Calculated properties

CoPt$_{2}$Pd$_{5}$ (I4/mmm, No. 139), spins antiparallel between neighbouring (110) planes
functional: r²SCAN
remark: doubtful: the cells may be in different spin or electronic states, so their differences needn't come from the stated change
ρ: 13.93 g/cc
average distance from each atom to its closest neighbor: 2.706 Å

Ag$_{2}$SnSSe$_{2}$ (Cmc2$_{1}$, No. 36), [010]–[100] shear strain: +3.38%
functional: SOGGA
E$_{strain}$: 1.073 meV atom⁻¹
shearing stress (τ): 0.401 GPa

HfTiTe$_{4}$ (P2/m, No. 10)
functional: r2SCAN+D3(BJ)
volume: 28.8 Å^3/atom

MgHg2Zn2S5 (C2221)
functional: r²SCAN
E$_{form}$: -0.78 eV atom⁻¹

CaMgAg$_{3}$AuIn$_{2}$ (Cm, No. 8)
functional: PBEsol
volume: 19.6 Å^3/atom

CrTa$_{4}$NbC$_{6}$ (P2/m, No. 10)
functional: PBEsol
N(E) within ~0.4 eV of E$_{F}$: 0.382 states/eV per atom
electron spin polarization in an energy window around E$_{F}$: 7.80 %
G$_{H}$: 211.6 GPa
Hill-averaged Young's modulus: 518.8 GPa
maximum atom-resolved spin moment: 1.568 μ_B
Poisson's ratio from the Hill-averaged bulk and shear moduli: 0.226

AlGaTe$_{2}$ (Cm, No. 8), +3% (001) biaxial strain
functional: TM
remark: doubtful
CBM effective mass: 0.30 m0

VClBr$_{3}$ (Pmn2$_{1}$, No. 31), P = 2 GPa
functional: rev-vdW-DF2
magnetization M: 0.20 Bohr magnetons per atom

Ba$_{3}$Mg$_{2}$Cu$_{2}$As$_{4}$ (P-3m1, No. 164)
functional: PBEsol
theoretical E$_{gap}$: 0.16 eV

LaInS$_{2}$ (R-3m, No. 166), -1.5% (0001) biaxial strain
functional: PET-OMat-S (machine-learned potential)
volume: 28.7 Å^3/atom

CaInVF$_{6}$ (P312, No. 149), uniaxial [0001] strain of +2%
functional: TASK
magnetization M: 0.22 Bohr magnetons per atom

Ge$_{2}$PN$_{3}$ (P2$_{1}$, No. 4)
functional: DD-RSH-CAM
theoretical E$_{gap}$: 1.85 eV